| compound | space group | case | functional | result |
|---|---|---|---|---|
| w-aluminum nitride | - | B incorporated on the Al sublattice next to Ca incorporated on the Al sublattice, net charge 0, electron spin 1/2, roughly Cs local symmetry | PBEsol on HSE06 geometries | combined contribution of all aluminum atoms to the net spin magnetisation 0.02 electrons; combined contribution of all boron atoms to the net spin magnetisation 0.00 electrons; combined contribution of all calcium atoms to the net spin magnetisation 0.00 electrons; combined contribution of all nitrogen atoms to the net spin magnetisation 0.98 electrons |
| α-Al2O3 | R-3c | Hf on Al's site next to Mg on Al's site, charge +1, spin 1/2, about C1 symmetry | DFT-HSE06 | combined contribution of all aluminum atoms to the net spin magnetisation -0.02 electrons; combined contribution of all hafnium atoms to the net spin magnetisation 0.00 electrons; combined contribution of all magnesium atoms to the net spin magnetisation 0.01 electrons; combined contribution of all oxygen atoms to the net spin magnetisation 1.02 electrons |